Simulation summary

nickel antimonide (101̄0) on top of hafnium(101̄0) / r²SCAN+rVV10 / work of separation per unit area: 3.33 J/m^2 / minimum interfacial distance: 2.74 angstrom / contact potential difference Φ(film) − Φ(substrate): 0.777 eV